Relaxed structures from a DFT study of interstitial H near the interface of pseudomorphic Al0.5Ga0.5N on GaN(0001)

They can include metastable forms and reference structures, such as a clean host or a free molecule. Learned potentials proposed many of the starting structures, and made any amorphous part.

A periodic cell (Al40Ga120HN160, net moment 1 μB), relaxed in r2SCAN:
321
Lattice="12.7344 0 0 0 11.0283 0 0 0 25.6158" pbc="T T T"
N 0.002 1.838 0.723
N 3.183 1.836 0.677
N 6.37 1.841 0.723
N 9.549 1.839 0.677
N 1.591 4.588 0.67
N 4.777 4.597 0.723
N 7.958 4.596 0.678
N 11.145 4.597 0.723
N 3.187 7.354 0.717
N 6.366 7.352 0.677
N 9.553 7.354 0.723
N 12.732 7.351 0.671
N 1.594 10.112 0.716
N 4.779 10.112 0.67
N 7.961 10.112 0.722
N 11.136 10.112 0.67
Ga 1.597 0.921 1.346
Ga 4.772 0.917 1.332
Ga 7.965 0.924 1.345
Ga 11.137 0.917 1.332
Ga 0.006 3.678 1.345
Ga 3.179 3.672 1.333
Ga 6.373 3.681 1.346
Ga 9.546 3.675 1.334
Ga 1.587 6.426 1.319
Ga 4.78 6.438 1.346
Ga 7.954 6.432 1.334
Ga 11.15 6.438 1.346
Ga 3.193 9.196 1.331
Ga 6.363 9.189 1.332
Ga 9.556 9.195 1.345
Ga 12.725 9.19 1.319
N 1.594 0.917 3.302
N 4.777 0.922 3.293
N 7.961 0.922 3.3
N 11.137 0.922 3.293
N 0 3.673 3.3
N 3.184 3.671 3.293
N 6.37 3.68 3.301
N 9.549 3.678 3.293
N 1.59 6.407 3.269
N 4.775 6.436 3.302
N 7.957 6.434 3.294
N 11.147 6.437 3.302
N 3.208 9.205 3.277
N 6.369 9.19 3.292
N 9.549 9.192 3.3
N 12.71 9.203 3.269
Ga 3.185 1.836 3.933
Ga 6.368 1.841 3.929
Ga 9.551 1.842 3.932
Ga 12.733 1.835 3.929
Ga 1.593 4.586 3.929
Ga 4.774 4.596 3.929
Ga 7.96 4.598 3.933
Ga 11.143 4.596 3.929
Ga 0.01 7.358 3.928
Ga 3.175 7.357 3.924
Ga 6.367 7.354 3.932
Ga 9.551 7.353 3.929
Ga 1.591 10.099 3.924
Ga 4.785 10.115 3.929
Ga 7.959 10.111 3.929
Ga 11.136 10.115 3.929
H 1.591 8.271 4.771
N 3.186 1.843 5.891
N 6.368 1.837 5.888
N 9.55 1.837 5.89
N 12.732 1.842 5.889
N 1.592 4.596 5.889
N 4.779 4.593 5.888
N 7.959 4.595 5.891
N 11.139 4.593 5.888
N 3.2 7.343 5.907
N 12.717 7.343 5.91
N 6.371 7.353 5.89
N 9.547 7.353 5.888
N 1.592 10.13 5.907
N 4.777 10.111 5.889
N 7.959 10.109 5.888
N 11.142 10.111 5.889
Ga 1.591 0.937 6.531
Ga 4.776 0.92 6.523
Ga 7.959 0.918 6.523
Ga 11.143 0.92 6.523
Ga 3.186 3.68 6.524
Ga 6.369 3.674 6.523
Ga 9.549 3.674 6.524
Ga 12.732 3.679 6.523
Ga 1.592 6.429 6.532
Ga 4.79 6.426 6.531
Ga 7.959 6.433 6.524
Ga 11.127 6.425 6.531
Ga 3.188 9.194 6.532
Ga 6.368 9.191 6.523
Ga 9.55 9.19 6.523
Ga 12.73 9.194 6.532
N 1.591 0.924 8.489
N 4.775 0.92 8.48
N 7.958 0.919 8.482
N 11.142 0.92 8.48
N 3.184 3.678 8.48
N 6.367 3.676 8.482
N 9.55 3.676 8.48
N 12.733 3.678 8.483
N 1.592 6.433 8.486
N 4.779 6.432 8.488
N 7.959 6.434 8.48
N 11.138 6.431 8.489
N -0.001 9.192 8.485
N 3.184 9.191 8.488
N 6.367 9.191 8.48
N 9.55 9.19 8.482
Ga 3.186 1.841 9.116
Ga 6.366 1.837 9.116
Ga 9.551 1.839 9.114
Ga 12.731 1.84 9.119
Ga 1.593 4.595 9.117
Ga 4.775 4.593 9.119
Ga 7.96 4.596 9.114
Ga 11.14 4.593 9.119
Ga -0.001 7.352 9.115
Ga 3.184 7.351 9.118
Ga 6.37 7.354 9.117
Ga 9.547 7.353 9.119
Ga 1.59 10.112 9.118
Ga 4.778 10.111 9.116
Ga 7.958 10.109 9.116
Ga 11.142 10.111 9.116
N 3.186 1.84 11.071
N 6.365 1.837 11.075
N 9.552 1.84 11.07
N 12.731 1.838 11.077
N 1.594 4.596 11.071
N 4.773 4.594 11.077
N 7.961 4.597 11.07
N 11.139 4.594 11.077
N 0.001 7.354 11.071
N 3.181 7.351 11.076
N 6.37 7.354 11.072
N 9.547 7.352 11.077
N 1.589 10.109 11.076
N 4.778 10.111 11.071
N 7.956 10.108 11.075
N 11.144 10.111 11.071
Ga 1.593 0.921 11.703
Ga 4.774 0.919 11.714
Ga 7.96 0.92 11.703
Ga 11.14 0.919 11.714
Ga 0.001 3.678 11.704
Ga 3.181 3.676 11.715
Ga 6.369 3.677 11.703
Ga 9.548 3.675 11.714
Ga 1.589 6.433 11.713
Ga 4.777 6.434 11.703
Ga 7.957 6.432 11.714
Ga 11.143 6.434 11.703
Ga 3.185 9.192 11.703
Ga 6.365 9.19 11.714
Ga 9.551 9.192 11.704
Ga 12.732 9.19 11.713
N 1.623 0.938 13.656
N 4.744 0.902 13.68
N 7.99 0.938 13.656
N 11.111 0.902 13.68
N 0.032 3.695 13.657
N 3.152 3.659 13.681
N 6.399 3.695 13.656
N 9.519 3.659 13.68
N 1.561 6.416 13.68
N 7.928 6.416 13.68
N 4.807 6.452 13.656
N 11.174 6.452 13.656
N 3.215 9.209 13.656
N 6.336 9.173 13.68
N 9.582 9.21 13.657
N 12.703 9.173 13.68
Ga 0.001 1.84 14.274
Al 3.184 1.839 14.261
Ga 6.369 1.84 14.273
Al 9.551 1.839 14.261
Al 1.592 4.596 14.261
Ga 4.777 4.597 14.273
Al 7.959 4.596 14.261
Ga 11.144 4.597 14.273
Al 0 7.353 14.261
Ga 3.185 7.354 14.273
Al 6.367 7.353 14.261
Ga 9.552 7.354 14.273
Ga 1.593 10.111 14.273
Al 4.776 10.11 14.261
Ga 7.96 10.111 14.274
Al 11.143 10.11 14.261
N 3.151 1.82 16.156
N 9.518 1.82 16.156
N 0.03 1.856 16.232
N 6.397 1.856 16.232
N 1.559 4.577 16.157
N 4.805 4.613 16.232
N 7.926 4.577 16.156
N 11.172 4.613 16.232
N 6.334 7.334 16.156
N 12.701 7.334 16.156
N 3.213 7.37 16.232
N 9.581 7.37 16.232
N 1.622 10.127 16.231
N 4.743 10.091 16.156
N 7.989 10.127 16.232
N 11.11 10.091 16.156
Al 1.596 0.922 16.796
Ga 4.768 0.915 16.801
Al 7.963 0.923 16.797
Ga 11.135 0.915 16.801
Al 0.004 3.68 16.796
Ga 3.176 3.672 16.801
Al 6.372 3.68 16.797
Ga 9.543 3.672 16.801
Ga 1.584 6.429 16.801
Al 4.78 6.437 16.796
Ga 7.951 6.429 16.801
Al 11.147 6.437 16.796
Al 3.188 9.194 16.796
Ga 6.359 9.186 16.801
Al 9.555 9.194 16.797
Ga 12.726 9.186 16.801
N 1.627 0.94 18.69
N 7.994 0.94 18.69
N 0.035 3.697 18.69
N 6.403 3.697 18.69
N 4.811 6.454 18.69
N 11.178 6.454 18.69
N 3.219 9.211 18.69
N 9.586 9.211 18.69
N 4.744 0.901 18.76
N 11.11 0.901 18.76
N 3.152 3.658 18.76
N 9.519 3.658 18.76
N 1.56 6.415 18.76
N 7.927 6.415 18.76
N 6.335 9.172 18.76
N 12.702 9.172 18.76
Ga 0.008 1.843 19.329
Al 3.179 1.836 19.328
Ga 6.375 1.843 19.33
Al 9.546 1.837 19.329
Al 1.587 4.593 19.329
Ga 4.783 4.6 19.33
Al 7.955 4.593 19.329
Ga 11.15 4.6 19.33
Ga 3.192 7.357 19.33
Al 6.363 7.35 19.329
Ga 9.558 7.357 19.33
Al 12.73 7.35 19.329
Ga 1.6 10.115 19.329
Al 4.771 10.108 19.329
Ga 7.967 10.115 19.33
Al 11.138 10.108 19.329
N 3.149 1.818 21.22
N 9.515 1.819 21.221
N 1.557 4.575 21.221
N 7.924 4.576 21.221
N 6.332 7.332 21.22
N 12.699 7.332 21.22
N 4.741 10.09 21.221
N 11.107 10.09 21.221
N 0.032 1.857 21.29
N 6.399 1.858 21.291
N 4.807 4.614 21.291
N 11.174 4.614 21.291
N 3.216 7.371 21.291
N 9.582 7.371 21.291
N 1.623 10.129 21.29
N 7.991 10.129 21.291
Al 1.597 0.923 21.86
Ga 4.767 0.915 21.859
Al 7.964 0.923 21.861
Ga 11.134 0.915 21.859
Al 0.004 3.679 21.86
Ga 3.176 3.672 21.859
Al 6.372 3.68 21.862
Ga 9.542 3.672 21.861
Ga 1.583 6.428 21.858
Al 4.781 6.436 21.86
Ga 7.95 6.429 21.861
Al 11.147 6.436 21.86
Al 3.189 9.194 21.86
Ga 6.359 9.186 21.859
Al 9.555 9.194 21.86
Ga 12.726 9.186 21.858
N 1.628 0.942 23.754
N 4.742 0.901 23.817
N 7.995 0.941 23.756
N 11.108 0.901 23.817
N 0.035 3.697 23.754
N 3.151 3.656 23.817
N 6.404 3.698 23.756
N 9.517 3.658 23.819
N 1.558 6.413 23.817
N 7.925 6.414 23.819
N 4.813 6.454 23.755
N 11.178 6.454 23.754
N 3.221 9.213 23.754
N 6.334 9.171 23.817
N 9.586 9.211 23.754
N 12.7 9.172 23.817
Ga 0.005 1.841 24.386
Al 3.182 1.837 24.394
Ga 6.373 1.843 24.387
Al 9.548 1.838 24.395
Al 1.589 4.592 24.39
Ga 4.781 4.599 24.387
Al 7.957 4.595 24.395
Ga 11.148 4.599 24.387
Ga 3.19 7.356 24.382
Al 6.365 7.352 24.395
Ga 9.556 7.356 24.387
Al 12.731 7.351 24.39
Ga 1.597 10.114 24.382
Al 4.775 10.11 24.39
Ga 7.965 10.113 24.386
Al 11.138 10.11 24.39

A periodic cell (Al40Ga120HN160, net moment 1 μB), relaxed in r2SCAN:
321
Lattice="12.7344 0 0 0 11.0283 0 0 0 25.6158" pbc="T T T"
N 3.179 1.835 0.67
N 6.367 1.838 0.718
N 9.545 1.837 0.672
N 12.731 1.838 0.716
N 1.586 4.586 0.664
N 4.776 4.59 0.713
N 7.955 4.594 0.672
N 11.141 4.596 0.716
N 3.18 7.352 0.722
N 6.365 7.352 0.67
N 9.547 7.354 0.717
N 12.722 7.354 0.664
N 1.586 10.114 0.713
N 4.773 10.11 0.67
N 7.956 10.11 0.719
N 11.135 10.109 0.67
Ga 1.592 0.925 1.337
Ga 4.768 0.918 1.325
Ga 7.962 0.921 1.34
Ga 11.132 0.916 1.327
Ga 3.177 3.67 1.321
Ga 6.373 3.676 1.338
Ga 9.542 3.672 1.327
Ga 12.733 3.676 1.335
Ga 1.567 6.421 1.292
Ga 4.786 6.429 1.32
Ga 7.952 6.429 1.326
Ga 11.139 6.436 1.336
Ga 3.183 9.204 1.32
Ga 6.359 9.187 1.328
Ga 9.551 9.194 1.339
Ga 12.722 9.19 1.321
N 1.59 0.922 3.293
N 4.769 0.917 3.288
N 7.958 0.917 3.295
N 11.137 0.918 3.286
N 3.181 3.673 3.284
N 6.368 3.675 3.295
N 9.547 3.675 3.287
N 12.731 3.675 3.292
N 1.554 6.414 3.262
N 4.771 6.427 3.284
N 7.952 6.43 3.288
N 11.136 6.435 3.293
N 3.174 9.192 3.284
N 6.356 9.185 3.293
N 9.546 9.192 3.295
N 12.726 9.192 3.284
Ga 3.139 7.328 3.77
Ga 3.181 1.837 3.927
Ga 6.367 1.834 3.923
Ga 9.548 1.838 3.929
Ga 12.727 1.837 3.921
Ga 1.588 4.582 3.914
Ga 4.775 4.586 3.918
Ga 7.96 4.593 3.929
Ga 11.137 4.595 3.921
Ga 6.368 7.347 3.923
Ga 9.544 7.354 3.922
Ga 12.718 7.359 3.913
Ga 1.58 10.114 3.917
Ga 4.77 10.114 3.923
Ga 7.953 10.108 3.926
Ga 11.135 10.113 3.927
H 4.153 7.917 5.5
N 3.308 7.425 5.833
N 3.182 1.837 5.886
N 6.372 1.828 5.881
N 9.55 1.841 5.886
N 12.729 1.855 5.88
N 1.615 4.614 5.876
N 4.786 4.563 5.882
N 7.963 4.597 5.887
N 11.148 4.605 5.881
N 6.358 7.343 5.893
N 0.024 7.368 5.876
N 9.558 7.358 5.881
N 1.564 10.135 5.881
N 4.76 10.104 5.893
N 7.951 10.104 5.886
N 11.136 10.116 5.885
Ga 1.577 0.947 6.528
Ga 4.782 0.928 6.526
Ga 7.964 0.914 6.525
Ga 11.14 0.927 6.524
Ga 3.191 3.665 6.531
Ga 6.389 3.654 6.527
Ga 9.557 3.678 6.524
Ga 12.732 3.685 6.522
Ga 1.54 6.407 6.539
Ga 7.976 6.433 6.525
Ga 11.143 6.438 6.522
Ga 6.369 9.192 6.539
Ga 9.547 9.195 6.525
Ga 12.719 9.207 6.53
Ga 4.864 6.327 6.602
Ga 3.13 9.32 6.602
N 1.592 0.926 8.485
N 4.779 0.922 8.481
N 7.963 0.92 8.483
N 11.147 0.926 8.479
N 0.009 3.688 8.478
N 3.191 3.678 8.483
N 6.374 3.676 8.485
N 9.558 3.681 8.479
N 1.615 6.449 8.461
N 4.787 6.424 8.515
N 7.967 6.437 8.48
N 11.154 6.44 8.477
N 0.002 9.198 8.482
N 3.179 9.206 8.515
N 6.367 9.191 8.489
N 9.553 9.194 8.482
Ga 3.187 1.839 9.124
Ga 6.373 1.837 9.125
Ga 9.555 1.844 9.118
Ga 12.733 1.847 9.123
Ga 1.603 4.597 9.12
Ga 4.782 4.576 9.146
Ga 7.968 4.598 9.12
Ga 11.146 4.601 9.12
Ga 0.005 7.365 9.12
Ga 3.195 7.36 9.133
Ga 6.387 7.359 9.136
Ga 9.558 7.357 9.121
Ga 1.575 10.125 9.146
Ga 4.789 10.122 9.136
Ga 7.963 10.113 9.125
Ga 11.141 10.118 9.12
N -0.001 1.843 11.079
N 3.187 1.843 11.077
N 6.367 1.839 11.082
N 9.555 1.843 11.073
N 1.598 4.604 11.07
N 4.776 4.593 11.092
N 7.964 4.599 11.074
N 11.143 4.599 11.077
N 0.009 7.357 11.07
N 3.185 7.355 11.082
N 6.374 7.357 11.082
N 9.553 7.354 11.078
N 1.588 10.114 11.092
N 4.78 10.115 11.083
N 7.958 10.111 11.081
N 11.146 10.115 11.074
Ga 1.593 0.928 11.715
Ga 4.776 0.924 11.725
Ga 7.964 0.923 11.71
Ga 11.142 0.923 11.719
Ga 0.003 3.683 11.708
Ga 3.182 3.677 11.725
Ga 6.376 3.677 11.714
Ga 9.552 3.678 11.718
Ga 1.593 6.436 11.723
Ga 4.782 6.436 11.714
Ga 7.964 6.434 11.722
Ga 11.148 6.437 11.707
Ga 3.186 9.197 11.715
Ga 6.37 9.193 11.726
Ga 9.554 9.194 11.709
Ga 12.73 9.192 11.724
N 1.625 0.941 13.665
N 4.745 0.904 13.69
N 7.993 0.94 13.662
N 11.113 0.904 13.685
N 0.035 3.699 13.66
N 3.153 3.661 13.689
N 6.402 3.697 13.665
N 9.522 3.661 13.685
N 1.563 6.418 13.687
N 7.931 6.418 13.688
N 4.809 6.454 13.665
N 11.178 6.455 13.66
N 3.217 9.211 13.665
N 6.338 9.175 13.69
N 9.584 9.211 13.662
N 12.704 9.174 13.688
Ga 0.002 1.843 14.279
Al 3.185 1.841 14.27
Ga 6.371 1.841 14.28
Al 9.553 1.841 14.266
Al 1.593 4.598 14.269
Ga 4.779 4.598 14.28
Al 7.962 4.598 14.268
Ga 11.146 4.599 14.277
Al 0.002 7.355 14.268
Ga 3.187 7.356 14.281
Al 6.37 7.355 14.269
Ga 9.555 7.356 14.278
Ga 1.594 10.113 14.28
Al 4.777 10.112 14.269
Ga 7.963 10.113 14.28
Al 11.143 10.113 14.267
N 3.151 1.821 16.164
N 9.518 1.821 16.161
N 0.03 1.858 16.237
N 6.398 1.857 16.238
N 1.559 4.579 16.162
N 4.806 4.614 16.238
N 7.927 4.578 16.162
N 11.173 4.615 16.236
N 6.335 7.335 16.163
N 12.702 7.335 16.162
N 3.214 7.371 16.238
N 9.582 7.372 16.237
N 1.622 10.129 16.238
N 4.743 10.092 16.163
N 7.989 10.129 16.238
N 11.11 10.093 16.161
Al 1.596 0.924 16.8
Ga 4.768 0.916 16.805
Al 7.964 0.924 16.8
Ga 11.135 0.917 16.804
Al 0.004 3.681 16.8
Ga 3.176 3.674 16.805
Al 6.372 3.681 16.8
Ga 9.544 3.674 16.804
Ga 1.584 6.431 16.805
Al 4.78 6.438 16.801
Ga 7.952 6.431 16.804
Al 11.147 6.438 16.8
Al 3.188 9.195 16.801
Ga 6.36 9.188 16.805
Al 9.556 9.195 16.8
Ga 12.726 9.188 16.804
N 1.626 0.941 18.693
N 7.994 0.941 18.693
N 0.035 3.698 18.693
N 6.402 3.698 18.693
N 4.81 6.455 18.694
N 11.177 6.455 18.693
N 3.218 9.212 18.694
N 9.585 9.212 18.693
N 4.743 0.902 18.764
N 11.11 0.902 18.762
N 3.151 3.659 18.764
N 9.518 3.659 18.762
N 1.559 6.416 18.764
N 7.926 6.416 18.763
N 6.335 9.173 18.764
N 12.702 9.173 18.763
Ga 0.006 1.844 19.33
Al 3.179 1.837 19.329
Ga 6.375 1.844 19.33
Al 9.546 1.837 19.33
Al 1.587 4.594 19.33
Ga 4.783 4.601 19.331
Al 7.954 4.594 19.329
Ga 11.149 4.601 19.33
Ga 3.191 7.358 19.331
Al 6.362 7.351 19.33
Ga 9.558 7.358 19.33
Al 12.729 7.351 19.33
Ga 1.599 10.115 19.33
Al 4.771 10.108 19.33
Ga 7.966 10.115 19.33
Al 11.137 10.108 19.329
N 3.147 1.818 21.22
N 9.514 1.818 21.221
N 1.554 4.575 21.221
N 7.922 4.575 21.221
N 6.33 7.332 21.222
N 12.697 7.332 21.221
N 4.738 10.089 21.222
N 11.105 10.09 21.22
N 0.029 1.857 21.29
N 6.397 1.857 21.291
N 4.806 4.614 21.292
N 11.172 4.614 21.29
N 3.213 7.371 21.293
N 9.58 7.372 21.291
N 1.622 10.128 21.291
N 7.989 10.128 21.291
Al 1.594 0.923 21.857
Ga 4.766 0.915 21.857
Al 7.962 0.922 21.859
Ga 11.132 0.915 21.857
Al 0.002 3.679 21.857
Ga 3.174 3.671 21.855
Al 6.371 3.679 21.858
Ga 9.54 3.672 21.857
Ga 1.581 6.429 21.857
Al 4.779 6.437 21.859
Ga 7.949 6.428 21.857
Al 11.144 6.436 21.857
Al 3.186 9.194 21.859
Ga 6.357 9.186 21.857
Al 9.553 9.194 21.858
Ga 12.723 9.187 21.855
N 1.625 0.941 23.751
N 4.739 0.9 23.815
N 7.993 0.94 23.753
N 11.105 0.9 23.815
N 0.032 3.696 23.75
N 3.147 3.655 23.813
N 6.402 3.696 23.752
N 9.514 3.656 23.816
N 1.554 6.413 23.817
N 7.922 6.413 23.815
N 4.809 6.454 23.755
N 11.174 6.454 23.751
N 3.217 9.212 23.754
N 6.331 9.171 23.815
N 9.583 9.211 23.753
N 12.696 9.172 23.814
Ga 0.001 1.841 24.38
Al 3.179 1.836 24.387
Ga 6.371 1.841 24.381
Al 9.545 1.837 24.39
Al 1.586 4.589 24.382
Ga 4.779 4.595 24.376
Al 7.954 4.593 24.389
Ga 11.144 4.598 24.38
Ga 3.186 7.355 24.378
Al 6.364 7.352 24.387
Ga 9.552 7.356 24.38
Al 12.725 7.353 24.382
Ga 1.591 10.114 24.376
Al 4.772 10.109 24.386
Ga 7.962 10.113 24.382
Al 11.135 10.109 24.388

A periodic cell (Al40Ga120HN160, charge +1), relaxed in HSE06:
321
Lattice="12.7344 0 0 0 11.0283 0 0 0 25.6158" pbc="T T T"
N 3.18 1.833 0.674
N 6.375 1.838 0.718
N 9.547 1.838 0.676
N 12.727 1.838 0.717
N 1.582 4.562 0.652
N 4.782 4.565 0.696
N 7.956 4.596 0.675
N 11.142 4.599 0.72
N 6.392 7.363 0.653
N 9.551 7.357 0.717
N 12.702 7.363 0.652
N 1.568 10.13 0.696
N 4.796 10.128 0.653
N 7.963 10.112 0.719
N 11.136 10.109 0.674
N 3.184 7.353 0.819
Ga 1.499 6.381 1.236
Ga 1.586 0.937 1.341
Ga 4.778 0.932 1.328
Ga 7.967 0.921 1.342
Ga 11.131 0.915 1.329
Ga 3.177 3.666 1.323
Ga 6.384 3.668 1.342
Ga 9.544 3.672 1.329
Ga 12.723 3.667 1.342
Ga 4.865 6.387 1.252
Ga 7.968 6.429 1.329
Ga 11.13 6.435 1.342
Ga 6.37 9.193 1.324
Ga 9.554 9.194 1.342
Ga 12.718 9.193 1.323
Ga 3.187 9.293 1.252
N 1.549 6.41 3.23
N 4.809 6.414 3.241
Ga 3.177 7.35 3.176
N 3.183 9.232 3.241
N 1.592 0.919 3.298
N 4.771 0.917 3.291
N 7.959 0.92 3.299
N 11.139 0.917 3.291
N 0.001 3.678 3.299
N 3.18 3.679 3.286
N 6.365 3.679 3.299
N 9.547 3.676 3.291
N 7.953 6.434 3.291
N 11.143 6.436 3.299
N 0 9.188 3.287
N 6.359 9.188 3.287
N 9.551 9.191 3.299
Ga 3.183 1.838 3.933
Ga 6.367 1.837 3.93
Ga 9.55 1.839 3.933
Ga 12.729 1.837 3.93
Ga 1.592 4.588 3.934
Ga 4.771 4.587 3.931
Ga 7.959 4.596 3.934
Ga 11.138 4.594 3.931
Ga 6.371 7.359 3.935
Ga 9.547 7.353 3.931
Ga 12.727 7.359 3.934
Ga 1.581 10.111 3.931
Ga 4.782 10.112 3.934
Ga 7.958 10.11 3.93
Ga 11.139 10.111 3.933
H 3.196 7.36 5.138
N 3.182 1.843 5.89
N 6.366 1.838 5.887
N 9.55 1.837 5.89
N 12.732 1.838 5.887
N 1.591 4.601 5.889
N 4.774 4.601 5.888
N 7.957 4.596 5.89
N 11.141 4.596 5.889
N 0.004 7.351 5.889
N 6.361 7.35 5.89
N 9.549 7.354 5.888
N 1.595 10.108 5.888
N 4.769 10.108 5.89
N 7.954 10.107 5.888
N 11.145 10.107 5.89
N 3.184 7.354 6.142
Ga 1.587 0.926 6.53
Ga 4.777 0.927 6.53
Ga 7.958 0.918 6.528
Ga 11.14 0.918 6.528
Ga 3.182 3.678 6.535
Ga 6.37 3.671 6.529
Ga 9.549 3.675 6.528
Ga 12.727 3.672 6.529
Ga 7.964 6.433 6.53
Ga 11.135 6.433 6.529
Ga -0.001 9.191 6.535
Ga 6.366 9.191 6.535
Ga 9.549 9.191 6.529
Ga 1.538 6.404 6.591
Ga 4.829 6.402 6.596
Ga 3.182 9.254 6.596
N 1.589 0.919 8.486
N 4.774 0.92 8.484
N 7.957 0.919 8.485
N 11.141 0.919 8.482
N 3.182 3.678 8.488
N 6.364 3.676 8.486
N 9.549 3.677 8.483
N 12.733 3.676 8.486
N 1.581 6.428 8.523
N 4.784 6.427 8.528
N 7.957 6.435 8.484
N 11.141 6.435 8.486
N 0.001 9.19 8.488
N 3.181 9.203 8.528
N 6.363 9.19 8.488
N 9.549 9.19 8.485
Ga 3.183 1.838 9.125
Ga 6.367 1.838 9.126
Ga 9.55 1.839 9.121
Ga 12.729 1.838 9.126
Ga 1.589 4.586 9.142
Ga 4.775 4.584 9.146
Ga 7.959 4.596 9.123
Ga 11.139 4.595 9.125
Ga 3.181 7.352 9.146
Ga 6.377 7.357 9.143
Ga 9.548 7.352 9.126
Ga 12.724 7.357 9.142
Ga 1.581 10.116 9.146
Ga 4.783 10.118 9.143
Ga 7.958 10.11 9.126
Ga 11.14 10.111 9.123
N 3.184 1.839 11.079
N 6.363 1.837 11.082
N 9.551 1.84 11.075
N 12.73 1.837 11.082
N 1.592 4.593 11.089
N 4.771 4.59 11.095
N 7.959 4.597 11.076
N 11.139 4.595 11.082
N 3.179 7.351 11.096
N 6.37 7.356 11.089
N 9.547 7.351 11.082
N 12.732 7.356 11.089
N 1.584 10.11 11.095
N 4.779 10.113 11.09
N 7.955 10.108 11.082
N 11.143 10.111 11.076
Ga 1.591 0.923 11.718
Ga 4.772 0.921 11.729
Ga 7.96 0.92 11.712
Ga 11.137 0.918 11.722
Ga 3.179 3.672 11.733
Ga 6.37 3.676 11.717
Ga 9.547 3.675 11.722
Ga 12.731 3.676 11.717
Ga 1.586 6.431 11.731
Ga 4.777 6.434 11.72
Ga 7.958 6.431 11.728
Ga 11.14 6.434 11.717
Ga 3.184 9.194 11.72
Ga 6.367 9.191 11.732
Ga 9.551 9.192 11.713
Ga 12.727 9.191 11.732
N 1.621 0.939 13.669
N 4.743 0.903 13.693
N 7.988 0.937 13.664
N 11.111 0.902 13.687
N 0.028 3.694 13.668
N 3.152 3.658 13.695
N 6.397 3.694 13.668
N 9.519 3.659 13.687
N 1.559 6.416 13.694
N 7.928 6.416 13.691
N 4.805 6.451 13.67
N 11.171 6.451 13.668
N 3.212 9.209 13.67
N 6.336 9.174 13.694
N 9.58 9.208 13.665
N 12.702 9.174 13.694
Ga 0 1.84 14.286
Al 3.181 1.838 14.276
Ga 6.369 1.84 14.286
Al 9.548 1.838 14.268
Al 1.588 4.595 14.274
Ga 4.777 4.597 14.287
Al 7.957 4.595 14.272
Ga 11.142 4.597 14.285
Ga 3.184 7.354 14.288
Al 6.365 7.352 14.274
Ga 9.552 7.354 14.286
Al 12.731 7.352 14.274
Ga 1.592 10.112 14.287
Al 4.773 10.11 14.274
Ga 7.961 10.112 14.285
Al 11.139 10.11 14.272
N 3.15 1.82 16.17
N 9.517 1.82 16.163
N 0.027 1.855 16.242
N 6.395 1.855 16.242
N 1.558 4.577 16.169
N 4.803 4.613 16.244
N 7.925 4.577 16.167
N 11.17 4.612 16.242
N 6.333 7.334 16.169
N 12.701 7.334 16.169
N 3.211 7.369 16.244
N 9.578 7.369 16.242
N 1.619 10.126 16.244
N 4.741 10.091 16.169
N 7.986 10.127 16.242
N 11.109 10.091 16.166
Al 1.595 0.922 16.804
Ga 4.765 0.914 16.808
Al 7.963 0.923 16.802
Ga 11.131 0.915 16.806
Al 0.004 3.68 16.804
Ga 3.173 3.672 16.809
Al 6.371 3.68 16.804
Ga 9.54 3.671 16.805
Ga 1.581 6.429 16.809
Al 4.779 6.437 16.805
Ga 7.948 6.428 16.808
Al 11.146 6.437 16.804
Al 3.187 9.194 16.806
Ga 6.357 9.185 16.809
Al 9.554 9.194 16.802
Ga 12.723 9.185 16.809
N 1.624 0.938 18.699
N 7.992 0.94 18.696
N 0.033 3.697 18.699
N 6.399 3.697 18.699
N 4.807 6.454 18.702
N 11.176 6.454 18.699
N 3.216 9.209 18.702
N 9.583 9.211 18.696
N 4.743 0.9 18.768
N 11.109 0.902 18.765
N 3.151 3.66 18.77
N 9.518 3.658 18.765
N 1.56 6.416 18.771
N 7.925 6.416 18.768
N 6.334 9.172 18.77
N 12.702 9.172 18.77
Ga 0.005 1.843 19.328
Al 3.177 1.835 19.328
Ga 6.375 1.843 19.328
Al 9.544 1.836 19.33
Al 1.584 4.594 19.333
Ga 4.783 4.601 19.333
Al 7.953 4.592 19.328
Ga 11.148 4.6 19.328
Al 6.36 7.349 19.333
Al 12.728 7.349 19.332
Ga 3.19 7.357 19.335
Ga 9.557 7.359 19.328
Ga 1.599 10.114 19.333
Al 4.768 10.106 19.333
Ga 7.967 10.116 19.329
Al 11.134 10.108 19.328
N 3.147 1.818 21.221
N 9.514 1.819 21.224
N 1.554 4.578 21.23
N 7.925 4.574 21.222
N 6.329 7.331 21.231
N 12.7 7.331 21.23
N 4.737 10.089 21.231
N 11.104 10.091 21.222
N 0.027 1.856 21.291
N 6.398 1.856 21.292
N 4.806 4.615 21.3
N 11.169 4.612 21.291
N 3.212 7.37 21.305
N 9.58 7.372 21.291
N 1.623 10.127 21.3
N 7.99 10.129 21.292
Ga 4.765 0.918 21.85
Ga 3.172 3.668 21.848
Ga 6.361 9.187 21.849
Ga 12.719 9.188 21.848
Al 1.594 0.926 21.852
Al 7.964 0.923 21.857
Ga 11.13 0.914 21.855
Al 6.375 3.678 21.853
Ga 9.54 3.67 21.856
Al 12.733 3.678 21.853
Ga 1.581 6.429 21.861
Al 4.778 6.437 21.865
Ga 7.952 6.425 21.85
Al 11.142 6.434 21.853
Al 3.187 9.193 21.865
Al 9.554 9.194 21.856
N 0.027 3.695 23.749
N 11.171 6.451 23.749
N 1.623 0.946 23.75
N 4.742 0.905 23.812
N 7.995 0.94 23.755
N 11.105 0.9 23.817
N 3.148 3.651 23.809
N 6.407 3.694 23.75
N 9.516 3.656 23.819
N 1.559 6.416 23.841
N 7.928 6.411 23.811
N 4.805 6.456 23.777
N 3.217 9.208 23.777
N 6.338 9.174 23.81
N 9.584 9.21 23.755
N 12.692 9.175 23.809
Al 3.179 1.833 24.384
Ga 6.376 1.841 24.376
Al 9.546 1.837 24.39
Ga 12.732 1.842 24.376
Al 1.584 4.576 24.369
Ga 4.782 4.579 24.357
Al 7.957 4.593 24.387
Ga 11.143 4.598 24.378
Ga 3.187 7.355 24.39
Al 6.379 7.358 24.369
Ga 9.554 7.356 24.376
Al 12.713 7.358 24.369
Ga 1.578 10.124 24.357
Al 4.786 10.118 24.369
Ga 7.968 10.116 24.378
Al 11.132 10.11 24.387
